{"compound": "the reaction SiH3CH3* → SiH2CH3* + H* on Si-terminated NbSi2(10-12) precovered with 5.2 I per nm²", "system": "1.53 nm² cell", "method": "harmonic transition-state theory on r²SCAN+rVV10//rev-vdW-DF2", "remark": "the same calculation in rev-vdW-DF2 missed its lab check on clean surfaces' barriers; the layer rearranges into a higher form than its reference, and a lower one may exist; the surface itself rearranges", "300 °C reverse rate constant per site at unit coverages, log10(k/s⁻¹)": 8.8}
{"compound": "HfC (hafnium carbide)", "space_group": "Fm-3m, no. 225", "system": "(111) cleavage, complementary Hf- and C-terminated surfaces, initial interplanar distance 1.34 Å at the cleavage plane", "method": "RPBE on rescaled r²SCAN geometries", "remark": "not checked against measurements; may be of another magnetic state", "ideal work of separation W_sep to create two unrelaxed surfaces [J/m^2]": 10.49, "maximum traction under rigid separation (estimated at the r2SCAN peak-traction opening) [GPa]": 65.5}
{"compound": "the gas-phase protolysis Ni(NH2)Cl + NH3 → Ni(NH2)2 + HCl", "method": "PBE0-D3(BJ)//ωB97X-D3(BJ)", "remark": "the same calculation in ωB97M-V missed its lab check on transition metals' reaction enthalpies", "molar reaction enthalpy ΔrH at T = 298 K [kJ mol⁻¹]": 103.8}
{"compound": "dissociation of adsorbed HCHO into adsorbed CH₂ and O on the Hf/N-terminated HfN(100) surface", "method": "harmonic transition-state theory on r²SCAN+rVV10//rev-vdW-DF2", "remark": "the same calculation in rev-vdW-DF2 missed its lab check on barriers", "200 °C forward rate constant, log10(k/s⁻¹)": 2.6, "300 °C forward rate constant, log10(k/s⁻¹)": 4.5, "400 °C forward rate constant, log10(k/s⁻¹)": 5.8, "300 °C reverse rate constant per site at unit coverages, log10(k/s⁻¹)": 0.9, "log10 of the reaction probability per incident gas molecule at 300 °C": 0.0}
{"compound": "amorphous Ga-Zn oxide (Ga:Zn = 2:1)", "system": "Ga atom (with a share of the trapped electrons; neighbours O at 1.86, 1.88 and 1.90 Å; nearest metal Ga at 2.43 Å; 4.04 Å from the defect) at interstitial H (charge -1; as a hydroxyl; nearest metals Ga at 2.5 Å, Ga at 2.5 Å, Ga at 2.6 Å, Ga at 3.0 Å and Ga at 3.1 Å)", "method": "DFT-r2SCAN", "remark": "such values missed their lab check; a learned potential made the glass; metals trap two of the electrons; includes a lasting rearrangement of the glass", "NQCC C_Q for Ga-71 [MHz]": 15.5, "ηQ": 0.37}
{"compound": "(100) slab in vacuum with 6 cation layers cleaved from bulk θ-Al₂O₃ (space group C2/m)", "system": "1 oxygen each replaced by 2 chlorine on each side per 33 Å² cell, 2×1 in-plane supercell, Miller indices from a 11.8×2.9×5.6 Å cell", "method": "one-shot HSE06 on r²SCAN+rVV10 orbitals and geometries", "remark": "this method missed its lab check; the k-mesh can miss a band edge", "bulk-referenced ionization potential (average of the two surfaces) [eV]": 10.43}
{"compound": "Si0.5Ge0.5(100)-(2×1), with one H on each dimer atom", "system": "etch step (*Ge)(*Si)(*SiH)GeF + HF(g) + H2O(g) → (*Ge)(*SiH)GeF2 + *SiH + H2O(g) (HF breaking the Ge-Si back bond, with H2O as the proton's relay), at the Ge that starts bonded to F at 1.77, Si at 2.40, Si at 2.47 and Ge at 2.44 Å, whose 2.40 Å bond breaks, 1.22 nm² cell", "method": "r²SCAN+rVV10", "remark": "one random arrangement of the alloy", "zero-point vibrational energy (ZPVE) correction to the barrier height from the adsorbed state [eV]": -0.13, "ZPE(TS) − ZPE(separated reactants) [eV]": 0.04, "ZPVE correction to ΔE_coads of the two molecules in the pre-reaction state [eV]": 0.16, "ZPE correction to the reaction energy (separated reactants → separated products) [eV]": 0.01}
{"compound": "dimethylamine adsorbed on clean RuO₂(110)", "system": "undissociated, 0.85 molecules/nm²", "method": "vdW-DF2", "shortest bond length between an N atom of the adsorbate and an Ru atom of the surface [Å]": 2.25}
{"compound": "amorphous InZnO_x (In/Zn = 1/2)", "system": "O atom (bonded to 1 In and 3 Zn at 1.92 to 2.28 Å), defect-free, melt-quenched sample 5", "method": "DFT-r2SCAN", "remark": "such values missed their lab check; a learned potential made the glass", "NQCC C_Q for ¹⁷O [MHz]": 4.24, "ηQ": 0.13}
{"compound": "second intermediate in the aqueous cleavage of the Si-O bond of Si(OH)3-OB(OH)3⁻ (a cluster model of borosilicate glass) by HF with HCl", "system": "3 further explicit waters, etchant at 1 mol/L, its parts already together, associative path; at this point: adduct", "method": "ωB97M-V/SMD//B3LYP-D4", "WBI of the Si–O bond to the leaving group": 0.73, "partial charge on the central Si from IAO population analysis [e]": 1.92, "IAO charge on the leaving O [e]": -0.90, "bond order (Wiberg) of the new Si–F linkage": 0.51}
{"compound": "an adatom of Ni on free-standing monolayer 1T-PtS2", "method": "r²SCAN+rVV10", "remark": "at one charge the adatom has sunk in, nearly as a split interstitial; the same atoms are lower as another defect; such values missed their lab check", "(0/−1) level relative to the valence band maximum [eV]": 1.88, "(0/−1) level's depth below the conduction band minimum [eV]": 0.18, "vacuum-aligned ε(0/-1) [eV]": -4.80}
{"compound": "N on O's site near the interface of monoclinic HfO2(001) on amorphous SiO2", "system": "interface 2, 0.5 Å deep in monoclinic HfO₂, coordination 2 Hf + 1 Si", "method": "TASK", "remark": "one site in one model; a metastable level in HSE06; involves a charge at which the stack's own anions bond to each other; the same calculation in HSE06 missed its lab check", "(+2/0) charge transition level above the VBM of monoclinic HfO₂ [eV]": 0.43}
{"compound": "CH₃OH* → CH₃O* + H* on Ir(111) already carrying 7.8 × 10¹⁴ CO/cm²", "system": "cell cross-section 1.03 nm^2", "method": "rev-vdW-DF2", "remark": "the layer rearranges into a higher form than its reference, and a lower one may exist", "breaking O-H bond distance at the TS [Å]": 1.51, "absolute value of the transition-state imaginary frequency, frozen slab [cm-1]": 735, "net Bader charge of the adsorbate at the transition state [e]": -0.19, "ZPE difference between transition state and initial state [eV]": -0.20}
{"compound": "Ru(0001) with 0.25 ML of O in hcp hollows, (2×2)", "system": "band of the antisymmetric N-C stretch of CH3 bonded to N (mixed with the rock of CH3 bonded to N; the lower in wavenumber of 2 such; one mode per cell) at the reacting site after the step Hf(NMe2)4 → Hf(NMe2)3* + NMe2*, supercell cross-section 1.0 nm²", "method": "r²SCAN+rVV10", "remark": "not checked against measurements; the product may have lower forms", "out-of-plane IR intensity per cell [km/mol]": 0.2}
{"compound": "a single Co adatom on Pt(100)", "method": "transition-state theory on RPBE with r²SCAN+rVV10's prefactor", "remark": "the same calculation in r2SCAN+rVV10 missed its lab check on barriers; the prefactor is assumed, and may be tenfold off", "exchange rate per path with a surface atom at 25 °C [s⁻¹]": 16000, "exchange rate per path with a surface atom at 100 °C [s⁻¹]": 820000, "exchange rate per path with a surface atom at 250 °C [s⁻¹]": 7.1e+07, "exchange rate per path with a surface atom at 400 °C [s⁻¹]": 8.5e+08}
{"compound": "Ti diffusion along the coincidence interface of Ru(0001) with O-terminated α-quartz SiO2(0001)", "system": "lattices matched 13:4 by surface cells, in-plane rotation 13.9°, SiO₂ lattice strained to fit by -0.9% and -0.9%", "method": "DFT-PBEsol", "remark": "the same calculation in r2SCAN missed its lab check; an idealized interface; may depend on the cell's width; metastable, as the host can rebuild around the defect", "ΔE_seg (reference: most stable solute site in bulk Ru, negative = segregation favored) [eV]": -2.95}